Ga₃Al₅P₄As₄ in P1, #1
functional: GFN1-xTB (tight binding)
remark: doubtful: it includes the strain energy of another functional's geometry
energy of mixing from Al2PAs and Ga2PAs in the C2/m structure: -41.74 meV/atom